DFT results

At the DD-r2SCAN level, C incorporated on the O sublattice (CO) in quartz (silicon(IV) oxide) (P3$_{2}$21) (N↑ − N↓ equivalent to 1 μB at q = +1 and 2 μB at q = 0, higher-lying local minimum at q = 0) (remark: one charge is never the lowest (negative U); one vibration describes it poorly; such values missed their lab check) shows a Huang Rhys factor (charge +1, from the geometry of charge 0) of 95, an effective phonon energy (charge +1, along the +1/0 configuration coordinate) of 24 meV, a Huang Rhys factor (charge 0, from the geometry of charge +1) of 190, an effective phonon energy (charge 0, along the +1/0 configuration coordinate) of 15 meV and an emission width at 0 K (hole capture at charge 0) of 0.52 eV.